DFT results

We ran r2SCAN on a Ga atom (bonded to 5 O; 3.93 Å from the defect) at an O vacancy (charge +2; the missing O was bonded to 2 Ga and 1 Zn; nearest metals Zn at 1.9 Å, Ga at 1.9 Å, Ga at 3.0 Å, Zn at 3.3 Å and Ga at 3.5 Å) in amorphous Ga-Zn oxide (Ga:Zn = 2:1) (remark: not checked against measurements; a learned potential made the glass; without the cell's charged background, about 0.2 eV higher per unit of positive charge; with the core hole its sign may differ) and found that its ΔE_B(Ga 1s, initial state) with respect to the pristine-film Ga average is -0.18 eV and its Ga 1s binding energy shift without final-state effects, relative to the same atom in the absence of the defect is 0.10 eV.
We ran r2SCAN on a Ga atom (bonded to 4 O; 3.84 Å from the defect) at interstitial H (charge +1; as a hydroxyl; nearest metals Ga at 2.3 Å, Ga at 2.5 Å, Ga at 2.7 Å, In at 2.9 Å and In at 3.1 Å) in amorphous In-Ga-O with In:Ga = 1:5 (remark: not checked against measurements; a learned potential made the glass; without the cell's charged background, about 0.2 eV higher per unit of positive charge; with the core hole its sign may differ) and found that its ΔE_B(Ga 1s, initial state) with respect to the pristine-film Ga average is 0.02 eV and its Ga 1s binding energy shift without final-state effects, relative to the same atom in the absence of the defect is -0.05 eV.
When a Ga atom (bonded to 4 O; 3.73 Å from the defect) at an O vacancy holding one H (charge +1; as H on metal; the missing O was bonded to 1 In and 2 Ga; nearest metals Ga at 1.8 Å, Ga at 1.9 Å, In at 2.1 Å, Ga at 3.0 Å and Ga at 3.3 Å) in amorphous In-Ga oxide (In:Ga = 1:2) is calculated with r2SCAN (remark: not checked against measurements; a learned potential made the glass; without the cell's charged background, about 0.2 eV higher per unit of positive charge; with the core hole its sign may differ), the ΔE_B(Ga 1s, initial state) with respect to the pristine-film Ga average is 0.42 eV and the Ga 1s binding energy shift without final-state effects, relative to the same atom in the absence of the defect is 0.24 eV.
We ran r2SCAN on a Ga atom (bonded to 6 O; 3.75 Å from the defect) at an O vacancy holding one H (charge -1; as H on metal; the missing O was bonded to 3 Ga; nearest metals Ga at 1.7 Å, Ga at 1.9 Å, Ga at 2.1 Å, Ga at 3.1 Å and Ga at 3.3 Å) in am-Ga₂O₃ (remark: not checked against measurements; a learned potential made the glass; metals trap two of the electrons; includes a lasting rearrangement of the glass; without the cell's charged background, about 0.2 eV higher per unit of positive charge; with the core hole its sign may differ) and found that its ΔE_B(Ga 1s, initial state) with respect to the pristine-film Ga average is -0.15 eV and its Ga 1s binding energy shift without final-state effects, relative to the same atom in the absence of the defect is 0.20 eV.
We ran r2SCAN on a Ga atom (bonded to 4 O; 3.58 Å from the defect) at an O vacancy holding one H (charge -1; as H on metal; the missing O was bonded to 2 In and 2 Ga; nearest metals Ga at 1.7 Å, Ga at 1.9 Å, In at 2.9 Å, In at 3.4 Å and In at 3.4 Å) in amorphous In-Ga-Zn-O (In:Ga:Zn = 3:2:1) (remark: not checked against measurements; a learned potential made the glass; it may ionize in a larger cell; metals trap two of the electrons, and in HSE06 such forms are almost never as stable as charge +1; includes a lasting rearrangement of the glass; without the cell's charged background, about 0.2 eV higher per unit of positive charge; with the core hole its sign may differ) and found that its ΔE_B(Ga 1s, initial state) with respect to the pristine-film Ga average is 0.42 eV and its Ga 1s binding energy shift without final-state effects, relative to the same atom in the absence of the defect is 0.20 eV.
When a Ga atom (bonded to 4 O; to 5 O without the defect; 2.41 Å from the defect) at an O vacancy (charge 0; the missing O was bonded to 1 In and 2 Ga; nearest metals Ga at 1.5 Å, In at 1.9 Å, Ga at 2.4 Å, Ga at 3.3 Å and Ga at 3.7 Å) in amorphous In-Ga-Zn-O (In:Ga:Zn = 2:3:1) is calculated with r2SCAN (remark: not checked against measurements; a learned potential made the glass; with the core hole its sign may differ), the ΔE_B(Ga 1s, initial state) with respect to the pristine-film Ga average is 0.03 eV and the Ga 1s binding energy shift without final-state effects, relative to the same atom in the absence of the defect is 0.18 eV.
When a Ga atom (neighbours O at 1.86, 1.88 and 1.89 Å; H at 1.62 Å; nearest metal Zn at 2.93 Å; 1.62 Å from the defect) at an O vacancy holding two H (charge 0; as two H on metals; the missing O was bonded to 1 Ga and 3 Zn; nearest metals Ga at 1.8 Å, Zn at 2.1 Å, Zn at 2.2 Å, Zn at 3.1 Å and Zn at 3.2 Å) in amorphous Ga-Zn-O with Ga:Zn = 1:2 is calculated with r2SCAN (remark: not checked against measurements; a learned potential made the glass; includes a lasting rearrangement of the glass; with the core hole its sign may differ), the ΔE_B(Ga 1s, initial state) with respect to the pristine-film Ga average is 0.79 eV and the Ga 1s binding energy shift without final-state effects, relative to the same atom in the absence of the defect is 0.45 eV.
When a Ga atom (neighbours O at 1.87, 1.94, 1.95 and 1.97 Å; H at 1.74 Å; nearest metal Ga at 2.94 Å; 1.74 Å from the defect) at an O vacancy holding one H (charge +1; as H on metal; the missing O was bonded to 3 Ga; nearest metals Ga at 1.8 Å, Ga at 1.8 Å, Ga at 2.0 Å, Zn at 2.9 Å and Ga at 3.0 Å) in amorphous Ga-Zn-O with Ga:Zn = 5:1 is calculated with r2SCAN (remark: not checked against measurements; a learned potential made the glass; without the cell's charged background, about 0.2 eV higher per unit of positive charge; with the core hole its sign may differ), the ΔE_B(Ga 1s, initial state) with respect to the pristine-film Ga average is 0.29 eV and the Ga 1s binding energy shift without final-state effects, relative to the same atom in the absence of the defect is 0.31 eV.